{"formula": "monoclinic Mg2Ni2Sn", "sg": "C2/c", "xc": "r²SCAN", "Ni 3d PDOS at EF (states/eV/Ni atom)": 0.58, "Sn 5s PDOS at EF (states/eV/Sn atom)": 0.053, "Sn 5p PDOS at EF (states/eV/Sn atom)": 0.51}